First-principles data

compound  system  method  remark  NQCC C_Q for ¹⁷O [MHz]
melt-quenched amorphous InGaZnO₄ (quench rate 3 K/ps)  O atom (bonded to 2 In and 1 Zn; 2.95 Å from the defect) at an O vacancy holding two H (charge 0; as two H on metals; the missing O was bonded to 1 In, 1 Ga and 2 Zn; nearest metals Ga at 1.9 Å, Zn at 2.2 Å, In at 2.4 Å, Zn at 2.5 Å and Ga at 3.5 Å)  HSE06 on r2SCAN geometries  such values missed their lab check; a learned potential made the glass  5.86